Calculated properties

Calculations on a Ga atom (bonded to 5 O; to 4 O without the defect; 3.55 Å from the defect) at an O vacancy holding one H (charge -1; as H on metal; the missing O was bonded to 3 In and 1 Zn; nearest metals Zn at 2.1 Å, In at 2.3 Å, In at 2.5 Å, In at 2.5 Å and In at 2.8 Å) in underdense amorphous InGaZnO4 of density 5.53 g/cm³ with HSE06 on r2SCAN geometries (remark: such values missed their lab check; a learned potential made the glass; it may ionize in a larger cell; metals trap two of the electrons, and in HSE06 such forms are almost never as stable as charge +1) yield a quadrupole coupling C_Q of ⁷¹Ga of -5.5 MHz.
With HSE06, we obtain for a Sb substitutional on Sn next to a Zn substitutional on Sn in cassiterite (SnO2) (charge 0, spin 1/2, about Cs symmetry, nucleus: Sn with 6 O at 2.02 to 2.10 Å, 4.8 Å from the atom with the most spin, mean of 2 alike) (remark: the isotropic part lacks core polarization) an isotropic ¹¹⁹Sn hyperfine coupling a of 12.6 MHz and an axial ¹¹⁹Sn hyperfine coupling b (A∥ = a + 2b) of -0.86 MHz.
With r2SCAN+rVV10, we obtain for a supported 2-atom In cluster on adsorbate-free C54-TiSi2(001) (lowest heaped or upright form) (remark: the thin slab distorts; the surface is metastable, as it has a lower form) a shortest In-In distance within the cluster of 2.85 Å, a shortest distance to a surface Si atom of 2.64 Å, a net Bader charge on the cluster of -0.04 e, a net Hirshfeld spin moment on the cluster of 0.0 μB and an adhesion energy against the free cluster frozen in this shape (positive if bound) of 2.41 eV.
Calculations on an Al substitutional on Si next to a C interstitial in 4H-SiC (P6_3mc) (4H polytype, charge +1, on the Si site with 4 C at 1.89 to 1.90 Å and the C site with 4 Si at 1.89 Å, atom: C with 1 C at 1.25 Å, 1 Si at 1.81 Å and 1 Al at 2.04 Å, part of the defect) with r2SCAN ΔSCF (remark: such values missed their lab check; less sure, as charge may have moved towards the hole) yield a core-level C 1s binding-energy shift (relative to the mean over C's sites in the perfect crystal) of 1.88 eV and a final-state (screening) part of the C 1s shift (relative to the mean over C's sites in the perfect crystal) of -0.46 eV.
Calculations on an ordered monolayer of the carboxylic acid C9H18O2 (R-COOH → RCOO* + H*, R = octyl, H* on a surface anion) on adsorbate-free rutile-type GeO2(110) (2.8 molecules per nm², 1 per cell) with rev-vdW-DF2 (remark: this kind of calculation missed its lab check; sensitive to the slab's thickness; such changes were mostly too negative) yield a change in work function on coating (the step in the vacuum level, with no band bending) of -2.60 eV.
Calculations on P on Al's site in Al2SbAs (P-4m2) (an ordered alloy) with HSE06 yield a distance from the P atom to its nearest neighbour, As (charge +2) of 2.42 Å, a displacement of the P atom from the lattice site (charge +2) of 0.02 Å, a distance from the P atom to its nearest neighbour, As (charge +1) of 2.53 Å, a displacement of the P atom from the lattice site (charge +1) of 0.03 Å, a distance from the P atom to its nearest neighbour, Sb (charge 0) of 2.59 Å and a displacement of the P atom from the lattice site (charge 0) of 0.09 Å.
Calculations on a N substitutional on O next to a N substitutional on O in monoclinic HfO2 (P2_1/c) (on the O site with 4 Hf neighbours at a mean 2.20 Å and the O site with 4 Hf neighbours at a mean 2.20 Å, net spin 1 μB at charge -1 and 0 μB at charge -2, in a metastable form at charge -2) with r2SCAN (remark: one charge is never the lowest (negative U); the pair isn't bound at some charges; such values missed their lab check) yield an emission width at 0 K (electron capture at charge -1) of 0.51 eV.
With r2SCAN, we obtain for (111) cleavage with Bi replacing Rh atoms at the fracture plane in Rh (Fm-3m) (4.0 Bi per nm² or 1 per 4 primitive cells of the plane, neutral cell, cut between atomic planes 2.19 Å apart) (remark: this method missed its lab check) a change in the relaxed work of separation per Bi atom (its segregation energy from the crystal to the new surface, negative if it embrittles) of -2.42 eV and a relative change in the relaxed work of separation (from the pure crystal's) of -34.2 %.